DFT results

We ran DFT (r2SCAN) on Si_Ir at the (110) APB in AlIr (Pm-3m) (R = 1/2[1-11], after in-plane sliding away from the ideal structure) and found that its Bader charge of Si at the site nearest the fault plane is -0.64 e, its nearest-neighbor distance of Si on the site nearest the fault plane is 2.455 Å, its QTAIM charge of Si at a site remote from the fault is -0.84 e, its dNN(Si) far from the fault is 2.62 Å and its ΔV_rel at a site remote from the fault plane is 2.2 Å3. When La substituting for Hf in ordered Hf0.5Zr0.5O2 (Pc) (polar orthorhombic phase, Hf and Zr in alternate (001) planes, charge +1, spin 1, about C1 symmetry, nucleus: O with 2 Hf at 2.14 to 2.20 Å, 1 Zr at 2.28 Å and 1 O at 2.31 Å, with the most spin) is calculated with PBEsol on HSE06 geometries (remark: a lower, rearranged state exists; the defect's images may have set the spin's place), the ¹⁷O Fermi contact term is -15.4 MHz, the ¹⁷O axial hyperfine parameter b with A∥ = a + 2b is -36.4 MHz, the nuclear quadrupole coupling constant of ¹⁷O is -6.56 MHz and the spin-up minus spin-down electron count in the atom's Voronoi cell is 0.473 electrons. When t-phase ZrO2 (P42/nmc) with 6.25% Al (cation-site basis) and 1.56% compensating O vacancies (O-site basis) (epitaxially strained to the (001) plane of the polar phase at -3% biaxial strain, in its own lowest-energy orientation, single Zr30Al2O63 SQS) is calculated with r2SCAN+rVV10, the ECN of Al is 4.0, the mean bond length around Al is 1.803 Å, the ECN of Zr is 6.4, the mean bond length around Zr is 2.127 Å, the ECN of O is 3.1 and the mean bond length around O is 2.099 Å. We ran hybrid DFT (HSE06) on wurtzite Al0.67Sc0.33N with carbon and oxygen impurities occupying 2.08% and 2.08% of the anion sublattice, respectively (zero stress, one Al32Sc16CN46O special quasirandom structure (SQS)) (remark: this method missed its lab check) and found that its calculated energy gap (counting any defect levels) is 3.78 eV.